First-principles data

* HgZn3S3Se (R3m), (11-20) surface, 9.8 Å film: r2SCAN+SOC (remark: doubtful: it includes the strain energy of another functional's geometry) surface energy 0.4 J m⁻²
* Y6MnAs2 (P-62m): GGA-PBEsol transverse sound velocity vt of the polycrystalline aggregate 2.317 km s⁻¹, Debye temperature from elastic constants 266.8 K
* CsCl-type TiRu: PBEsol+DMFT largest local d moment surviving at long times in the paramagnet 0.062 μ_B, instantaneous d-shell moment (maximum over sites) 1.557 μ_B
* GaAl2NP2 (Imm2): MACE-MPA-0 (machine-learned potential) Hill shear modulus 49.77 GPa, E_VRH 128.6 GPa, VRH Poisson's ratio 0.292, vL (polycrystal) 7.239 km s⁻¹, transverse sound velocity vt of the polycrystalline aggregate 3.922 km s⁻¹, Debye temperature from elastic constants 506.0 K
* ordered InTe0.4Se0.4S0.2 (R3m): GGA-PBEsol elastic stiffness c33 58.98 GPa, elastic stiffness c44 19.56 GPa, VRH Poisson's ratio 0.344, vL (polycrystal) 3.309 km s⁻¹, transverse sound velocity vt of the polycrystalline aggregate 1.613 km s⁻¹, Debye temperature from elastic constants 182.5 K
* La2Sb(101) surface (P4/nmm), 8.2 Å thick: GGA-PBEsol work function φ 2.5 eV
* Mg5Rh2Pt (Pbam), neutral magnesium vacancy (13-fold site), 32-site supercell, all Δμ = 0 relative to the elemental phases: PET-MAD-S 1.6 (machine-learned potential) energy of formation 2.5 eV
* Y3CuSiSe7 (P63), neutral yttrium vacancy, 24-site supercell: r²SCAN (remark: doubtful: the moment doesn't fit the electron count, so bands are partly filled on this k-mesh) total spin magnetic moment of the cell 0.797 μ_B, maximum local spin moment 0.230 μ_B